1. non-crystalline HfO$_2$ with 6.7 surface OH groups per square nanometer, tricarbonyl(trimethylenemethane)ruthenium adsorbed on a full inhibitor layer of aniline (bound by aniline + OH* → C6H6N* + H2O; 4.2 per nm²), less one molecule per cell,, in-plane cell area 1.19 nm²: r²SCAN+rVV10 (remark: not checked against measurements; one patch of a glass that a learned potential made) energy change on adsorption of the intact molecule (negative if bound) -0.57 eV
2. AlIr (Pm-3m, no. 221), P trapped at a vacancy of Al: RPBE on rescaled r²SCAN geometries (remark: not checked against measurements; the real crystal is probably full of vacancies, unlike this ideal one; the small cell strains the interstitial, raising its energy) log10 of the vacancy concentration per host atom required to trap 50% of the P at 100 °C -54.8, log10 of the vacancy concentration per host atom required to trap 50% of the P at 400 °C -30.6, log10 of the vacancy concentration per host atom required to trap 50% of the P at 800 °C -19.4
3. elementary step SiF$_2$CH$_3$* → CH$_3$* + SiF$_2$* on Si-terminated IrSi(011) (b < a < c setting): rev-vdW-DF2 carbon-silicon distance in the activated complex (bond being broken) 2.17 Å, imaginary frequency of the transition state (magnitude, rigid slab) 97 cm-1, net QTAIM charge on the adsorbate in the transition state 0.17 e, zero-point energy correction to the forward activation energy -0.03 eV
4. gaseous NCl2⁻, triplet, in loosely held pieces, anion of: nitrogen dichloride: ωB97X-D3(BJ) vibrational zero-point energy 0.077 eV
5. gas-phase insertion MoH2Cp2 + SiF2 → MoH(SiHF2)Cp2: transition-state theory with Eckart tunneling on PBE0-D3(BJ)//ωB97X-D3(BJ) (remark: the same calculation in ωB97M-V missed its lab check on rates; part of the path wasn't followed, so the barrier may be higher; may be far slower at low pressure) log10 of the bimolecular rate constant in cm³/(molecule·s) at 100 °C (high-pressure limit) -15.7, log10 of the bimolecular rate constant in cm³/(molecule·s) at 200 °C (high-pressure limit) -15.5, log10 of the bimolecular rate constant in cm³/(molecule·s) at 300 °C (high-pressure limit) -15.3, log10 of the bimolecular rate constant in cm³/(molecule·s) at 400 °C (high-pressure limit) -15.1
6. a-InGaZnO$_4$ (cooling rate 270 K/ps), O atom (bonded to 1 In, 1 Ga and 1 Zn; 3.12 Å from the defect) at an O vacancy holding one H (charge -1; as H on metal; the missing O was bonded to 1 In and 2 Ga; nearest metals Ga at 1.7 Å, Ga at 1.8 Å, In at 2.5 Å, Ga at 3.4 Å and Zn at 3.4 Å): r2SCAN meta-GGA (remark: not checked against measurements; a learned potential made the glass; metals trap two of the electrons, and in HSE06 such forms are almost never as stable as charge +1; includes a lasting rearrangement of the glass; without the cell's charged background, about 0.2 eV higher per unit of positive charge; with the core hole its sign may differ) O 1s binding energy shift without final-state effects, relative to the O average in the defect-free film -0.25 eV, O 1s binding energy shift without final-state effects, relative to the same atom in the absence of the defect -0.35 eV
7. TiN(111) slab capped by a complete O plane in place of the next N plane, with one O–H bond per three capping O atoms, C atom (in C3H9Si; bonded to 3 H and Si; one of 3 alike) of the adsorbed product of the step O-H* + SiMe3(NMe2) → O-SiMe3* + HNMe2, adsorbed at a surface density of 1.08 × 10¹⁴ per cm²: r²SCAN ΔSCF on r²SCAN+rVV10 geometries (remark: not checked against measurements; an idealized termination; the product may have lower forms) initial-state term of the carbon 1s core-level shift (CLS) after adding the adsorbate-free surface's work function, taking carbon bonded to 3 H and Si in an isolated (CH₃)₃SiN(CH₃)₂ molecule as zero -0.39 eV
8. As⁺ + Cl + 2e⁻ channel of gas-phase AsCl electron ionization: r²SCAN-D4//ωB97X-D3(BJ) (remark: not checked against measurements; an atom's spin-orbit lowering may be too small) thermochemical threshold E$_{th}$(0 K) 13.26 eV
9. non-crystalline SiO$_2$ carrying 4.1 OH per nm² of surface, C atom (in a molecule with no bond to the surface; bonded to 2 H, C and Ga; one of 3 alike) of intact adsorbed GaEt3, adsorbed at a surface density of 0.69 × 10¹⁴ per cm²: HSE06 ΔSCF on r²SCAN+rVV10 geometries (remark: its lab check passed, but had no case like this; one small patch, and a learned potential made the glass; the surface is metastable, as it has a lower form) C 1s binding energy (referenced to the vacuum level of the adsorbate-free surface, calibrated to one measured line) 288.21 eV
10. gas-phase dissociative ionization e⁻ + Ir(OMe)3 → Ir(OMe)2⁺ + OCH3 + 2 e⁻: ωB97M-V//ωB97X-D3(BJ) (remark: not checked against measurements) thermochemical threshold E$_{th}$(0 K) 10.14 eV
11. Si(100)-(2×1), with one H on each dimer atom, reaction Si-H* + MoO2Cl2 → Si-MoO2Cl* + HCl (with one of its O inserted into a bond of the surface), 1.18 nm² cell: r²SCAN+rVV10 (remark: this method missed its lab check on barriers; a spin crossing wasn't calculated; a structure isn't fully relaxed; other bonds change too; the saddle may be that of another motion) energy of the transition state with respect to the separated reactants 0.65 eV, largest barrier from any local minimum along the path 1.21 eV
12. interstitial C at the Σ7 (321)[-111] symmetric tilt grain boundary in CsCl-type RuAl, one solute atom per 1.00 nm²: RPBE (remark: not checked against measurements) Rice-Wang ΔW$_{sep}$ per solute, most favorable free-surface site on either side of the fracture (< 0 embrittling) -0.41 eV
13. (211) twin boundary in NiSi with the MnP structure: DFT (PBEsol) (remark: not checked against measurements) work of separation 3.38 J/m2
14. adsorbate-free Ru(0001), recoil ejection of Ru from the surface, 8.643 eV of kinetic energy imparted along the outward normal to the outermost Ru, bound to the surface by 9 Ru–Ru bonds, 0.76 nm² supercell at 0 K, one MD run: r²SCAN molecular dynamics attractive force drawing Ru back to the surface after 14.32 fs 2.28 eV/Å, attractive force drawing Ru back to the surface after 26.45 fs 2.33 eV/Å, attractive force drawing Ru back to the surface after 42.33 fs 2.73 eV/Å, attractive force drawing Ru back to the surface after 60.51 fs 2.68 eV/Å, attractive force drawing Ru back to the surface after 78.39 fs 2.19 eV/Å, attractive force drawing Ru back to the surface after 104.54 fs 1.57 eV/Å
15. the aqueous cleavage of the Y-O bond of Y(OH)F(H2O)-OY(OH)2(H2O) (a cluster model of Y2O3) by H3PO4, 3 further explicit waters, etchant at 1 mol/L, an alternative to the lowest path found, a path on which the metal first binds the new group: ωB97M-V/C-PCM//B3LYP-D4 (remark: this method missed its lab check; rough, as a constrained structure stands in for a saddle; the metal has fewer neighbors than in many solids, so may react far more easily than its film; the metal may hold too few waters; ωB97M-V's barriers on metals are below measured ones; forms with a further bridge, which can be much lower, were left out) Δ‡G at 25 °C (greatest increase from the reactants or any preceding local minimum) 29.0 kJ mol⁻¹
16. gas-phase dissociation Mo(NtBu)(NH2)2 → Mo(NH2)2 + NtBu: r²SCAN-D4//ωB97X-D3(BJ) (remark: not checked against measurements; a ground state's spin is unsure) D_0 4.29 eV